1. AlMe2Cl adsorbed on bare W(110), coverage 0.88 per nm², intact: r2SCAN+rVV10 (remark: at best metastable, as a reacted form is lower in r2SCAN+rVV10) d$_{min}$(Al_ads-W_surf) 2.74 Å, d$_{min}$(Cl_ads-W_surf) 2.53 Å, d$_{min}$(C_ads-W_surf) 2.51 Å, largest Al-Cl bond length change, adsorbed minus free molecule 0.217 Å, largest Al-C bond length change, adsorbed minus free molecule 0.101 Å, largest C-H bond length change, adsorbed minus free molecule 0.016 Å